Calculated properties

r²SCAN+rVV10 run on polar orthorhombic (Pca21) Hf0.5Zr0.5O2, clamped to the polar phase's (011) plane at 0% biaxial strain, in its own lowest orientation, one quasi-random Hf16Zr16O64 cell finished: average QTAIM atomic charge of Hf = 2.73 e, average QTAIM atomic charge of Zr = 2.69 e, average QTAIM atomic charge of O = -1.36 e
rev-vdW-DF2 run on monolayer PtSe2 on a polar monolayer of CuBiP2Se6, √3×√3 on 1×1 cells, rotated by 30°, the polar layer strained to fit, as the polar layer's dipole switches from away from PtSe2 to toward it (remark: not checked against measurements; sensitive to the choice of valence shells) finished: (E_final − E_initial)/A = -0.38 meV/Å²
DFT (r2SCAN) run on interstitial Ni in OSG (SiCOH) (a quarter of bridging linkages CH2), for q = 0, averaged over cells with only the lowest-energy site of each counted (remark: this method missed its lab check; the glass is a bond-switching model) finished: NN distance around Ni = 1.59 Å
DFT (r2SCAN) run on nitrogen-vacancy–hydrogen complex near the interface of Al2O3-capped GaN(0001), 6.2 Å from the Al2O3/N-face GaN(000-1) interface (interface 2), on the GaN side (remark: one site in one model; the passivant doesn't stay bonded at the defect; not checked against measurements) finished: energy of reaction for passivation, with the atomic chemical potential fixed by H2 molecules and EF at the centre of the GaN band gap (negative if energy is released) = 0.33 eV
DFT (r2SCAN) run on amorphous In-Ga-Zn-O (In:Ga:Zn = 10:1:1), 18 O atoms (those within 4 Å of the defect) at an O vacancy with one H 2.6 Å away (charge -1; as H on metal; the missing O was bonded to 3 In; the metals nearest to the vacant site are In at 1.9 Å, In at 2.2 Å, In at 2.3 Å, In at 2.9 Å and Zn at 3.2 Å) (remark: not checked against measurements; a learned potential made the glass; it may ionize in a larger cell; metals trap two of the electrons, and in HSE06 such forms are almost never as stable as charge +1; without the cell's charged background, about 0.2 eV higher per unit of positive charge) finished: initial-state contribution to the mean oxygen 1s binding-energy shift from the same atoms in the absence of the defect = -0.11 eV
hybrid DFT (HSE06) run on alpha-Al2O3 (R-3c), Ge on Al's site next to Hf on Al's site, charge +1, spin 1/2, about C3 symmetry, nucleus: O with 2 Al at 1.83 Å and 1 Hf at 2.06 Å, 2.34 Å from the atom with the most spin, mean of 3 alike (remark: this charge is never the stable one) finished: smallest-magnitude principal value of the ¹⁷O hyperfine tensor = -58.6 MHz, ¹⁷O principal hyperfine coupling constant (middle by magnitude) = -58.8 MHz, oxygen-17 hyperfine interaction tensor eigenvalue farthest from zero = -113 MHz, core-polarization contribution to the ¹⁷O isotropic hyperfine coupling constant = 14.2 MHz
r²SCAN on r²SCAN+rVV10 geometries run on freestanding (101)-oriented ZrO2 thin film 8 cation layers thick, cut from the ferroelectric orthorhombic Pca2_1 phase, Ps along c, 1×2 surface mesh, O²⁻ added to and removed from the positive and negative faces respectively, 1 each per 74 Å² cell (remark: not checked against measurements) finished: electron potential energy in vacuum outside the positive polar surface minus that outside the negative one = 0.23 eV
r²SCAN+rVV10 run on clean Rh(111), reaction AlMe2(OiPr) → AlMe(OiPr)* + Me* (dissociative adsorption), slab model with a 0.99 nm² lateral cell (remark: this method missed its lab check on barriers; a higher saddle may lie on the way; no saddle was found; r2SCAN+rVV10's magnetism here may be an artefact) finished: energy barrier measured from the start of the path = 0.00 eV
r²SCAN+rVV10 run on β-Si3N4(0001) (NH2: 6.0 nm⁻², NH: 6.0 nm⁻²), gain peak (mostly the antisymmetric N-H stretch of weakly hydrogen-bonded NH2 bonded to Hf and Si) in the infrared difference spectrum (after less before, reacting groups only, field normal to the surface, 20 cm-1 line width) of the step N-H* + Hf(NMe2)4 → N-Hf(NMe2)3* + HNMe2, computational cell 1.5 nm² in area (remark: not checked against measurements; the product may have lower forms) finished: IR intensity gained per cell (single-line equivalent at equal height) = 11 km/mol
rev-vdW-DF2 run on α-cristobalite SiO2(101) surface with 4.9 single silanol groups per nm², band of the O-H stretch of OH bonded to Si (one mode per cell) at the reacting site after the step O-SiMe3* + SiCl4 → O-SiCl3* + SiMe3Cl (earlier: SiMe3(NMe2) binds at O-H and loses NMe2 as HNMe2), computational cell 1.6 nm² in area (remark: the product may have lower forms) finished: d_avg of the bonds involved in the stretching mode = 0.971 Å
optB88-vdW on rev-vdW-DF2 geometries run on bare tetragonal SrTiO3(001), TiO2-ended, ordered monolayer of the amine C8H19N (R-NH2 → RNH2*, R = octyl) (remark: not checked against measurements; a small difference, which magnifies errors) finished: energy change per molecule added on taking the packing density from 3.30 to 4.95 per nm² (negative if energy is released) = -1.7 eV
one-shot HSE06 on r²SCAN+rVV10 orbitals and geometries run on unsupported 5-cation-layer slab model of the (111) surface of cubic fluorite CeO2 (Fm-3m), with 5 adsorbed HF per face in a 51 Å² surface unit cell (remark: not checked against measurements; some molecules are loosely bound and turn easily; sensitive to the arrangement of H; one-shot gaps come out too wide in this compound; the k-mesh can miss a band edge) finished: electron affinity averaged over both surfaces = 4.11 eV, computed bandgap (counting any surface states) = 4.48 eV
ωB97X-D3(BJ) run on gas-phase oxidative-addition pathway from Ni(CO)3 + PH3 to NiH(PH2)(CO)3 (remark: a species has a lower, rearranged form) finished: internuclear distance R(P-H) of the ruptured bond in the reaction product = 3.77 Å, Mayer bond order between the formerly bonded P and H atoms in the product = 0.10, d(Ni–P) of the new bond in the product = 2.30 Å, Mayer bond order of the new Ni-P bond in the product = 0.83, d(Ni–H) of the new bond in the product = 1.47 Å, Mayer bond order of the new Ni-H bond in the product = 0.72
rev-vdW-DF2 run on solid Mn(C4H11NO)(acac)2 (C4H11NO has SMILES CN(C)CCO), molecular solid, space group: P-1, formula units per primitive cell: 2 (remark: this method missed its lab check on differences between like compounds) finished: zero-point energy contribution to the sublimation enthalpy = -4.0 kJ mol⁻¹
DFT (r2SCAN) run on RhSi (P213), (100) surface, B20 structure, 18.7 Å slab, relaxed in the 1×1 cell, cut between atomic planes 1.43 Å apart, with Rh and Si outermost on both sides, for the Si atom 0.05 Å below the outermost atom finished: atomic displacement along the outward surface normal from the bulk-truncated position = -0.15 Å, in-plane displacement from the bulk position = 0.09 Å, net Bader charge = 0.72 e, nearest Si–Rh separation = 2.398 Å
binary-encounter-Bethe (BEB) theory on Hartree-Fock orbitals with an ωB97M-V threshold run on gaseous SbCl2(SMe), name: dichloro(methanethiolato)antimony (remark: this method missed its lab check) finished: peak electron-impact total ionization cross section (TICS) = 16.7 Å²